{"compound": "c-[CH(O)CHCHCHCH]* + O* → c-[CCHCH(O)CHCH]* + OH* on Ru(10-11)", "method": "harmonic transition-state theory on rev-vdW-DF2", "remark": "this method missed its lab check on barriers", "log10(k_f/s⁻¹) at 200 °C, per site at unit coverages": -2.1, "log10(k_f/s⁻¹) at 300 °C, per site at unit coverages": 0.6, "log10(k_f/s⁻¹) at 400 °C, per site at unit coverages": 2.5, "log10 k_b (s⁻¹ per site, unit coverages) at 300 °C": 4.7}
{"compound": "an isolated pair of neutral Zr and Lu atoms", "system": "lowest electronic state found, spin-unrestricted", "method": "scalar-relativistic r²SCAN", "⟨S²⟩ at 2.4 Å": 8.78}
{"compound": "AlCl3 adsorbed on GaN(0001), F-terminated at θ = 3/4 with respect to top Ga", "system": "coverage 0.95 × 10¹⁴ cm⁻², molecular state", "method": "RPBE-D3//r²SCAN+rVV10", "remark": "not checked against measurements; partly dissociated, with a bond stretched by over 18%; the slab has an unscreened polarization field; counts from the monomer, though the vapour can be largely dimers; at best metastable, as a reacted form is lower in r2SCAN+rVV10; a bond of the surface opens", "E_ads (negative for stable adsorption) [eV]": -2.80}
{"compound": "an O vacancy near the interface of Si4O5N2 on Si(001)", "system": "2.7 Å into the amorphous Si4O5N2 from interface 2, at a site bonded to 2 Si", "method": "HISS", "remark": "one site in one model; one charge is only metastable; the same calculation in HSE06 missed its lab check", "+1/0 trap level above the silicon valence band edge [eV]": -0.27}